Calculated properties

hexafluorobutadiene adsorbed on bare Ge(100), with buckled dimers (p(2×2)), molecular adsorption, coverage 0.78 nm⁻²; r2SCAN+rVV10; closest bonding distance of adsorbate C to surface Ge 2.03 Å; largest C-C bond length change upon adsorption 0.168 Å; largest Δd(C-F) on adsorption 0.067 Å